Calculated properties

Ba2Bi2Se5 [P-3m1], neutral Bi-on-Se antisite (next to 6 Ba), 36-atom cell; r²SCAN (remark: doubtful: differences from other cells or methods may come from unequal k-meshes, smearings or other settings); maximum spin magnetic moment on a single atom 0.316 μB
RbGeVCl$_6$ [P312], (11$\bar{2}$0) surface plane, slab thickness = 6.5 Å; LDA; maximum spin magnetic moment on a single atom 1.887 μB
Ca$_2$MnBr$_6$, two-dimensional crystal; PBEsol+U; maximum spin magnetic moment on a single atom 4.624 μB
IrNi$_2$AgO$_6$ [R3]; HSE06 (remark: doubtful); maximum spin magnetic moment on a single atom 1.642 μB
TiF3 [Pm-3m]; HSE06; maximum spin magnetic moment on a single atom 0.910 μB
V$_4$CuTe$_8$ [F$\bar{4}$3m], (001) surface plane, slab thickness = 16.1 Å; HSE06; maximum spin magnetic moment on a single atom 2.144 μB
BaLaFeO$_4$ [I4mm]; HSE06; maximum spin magnetic moment on a single atom 4.087 μB
zircon-type yttrium chromate(V), (110) surface plane, slab thickness = 5.0 Å; r²SCAN; maximum spin magnetic moment on a single atom 0.958 μB
Mn2Co4Ga2C [I4/mmm], (101) surface, 16.8 Å film; HSE06; maximum spin magnetic moment on a single atom 3.503 μB
IrCoNiAl$_3$ [Amm2], (010) surface plane, slab thickness = 8.2 Å; r²SCAN; maximum spin magnetic moment on a single atom 1.290 μB
Sr$_2$MgRhO$_6$ [I4/m]; vdW-DF-C09 (remark: not the ground state; doubtful: the smearing may have much effect on the result); maximum spin magnetic moment on a single atom 0.002 μB
zinc metagermanate [Pnma], Bi atom occupying a Ge lattice site, sublattice concentration 1/8; r2SCAN+D3(BJ); maximum spin magnetic moment on a single atom 0.149 μB